Calculated properties

- PdNi<sub>4</sub>In (space group P-6m2, hexagonal): PBEsol formation enthalpy 0.08 eV per atom
- C<sub>9</sub>H<sub>7</sub>N<sub>3</sub> (space group P-1, triclinic): r2SCAN (remark: doubtful: it includes the strain energy of another functional's geometry) formation enthalpy 0.06 eV per atom
- Nb<sub>4</sub>Zn<sub>3</sub> (space group P6/mmm, hexagonal): LDA formation enthalpy -0.16 eV per atom
- ordered In<sub>0.8</sub>Ga<sub>0.2</sub>As (space group I-4, tetragonal): HSE06 formation enthalpy -0.39 eV per atom
- Ti<sub>2</sub>Co (space group I4/mcm, tetragonal): SCAN (remark: doubtful: it includes the strain energy of another functional's geometry) formation enthalpy -0.28 eV per atom
- Ir<sub>3</sub>Ag<sub>2</sub>Cu<sub>2</sub> (space group I4mm, tetragonal): SevenNet-l3i5 (machine-learned potential) formation enthalpy 0.18 eV per atom
- ordered PbSe<sub>0.5</sub>Te<sub>0.5</sub> (space group Fd-3m, cubic): PBEsol formation enthalpy -0.45 eV per atom
- Ni<sub>2</sub>Cu<sub>3</sub>In<sub>5</sub> (space group P3m1, trigonal): r2SCAN (remark: doubtful: it includes the strain energy of another functional's geometry) formation enthalpy 0.17 eV per atom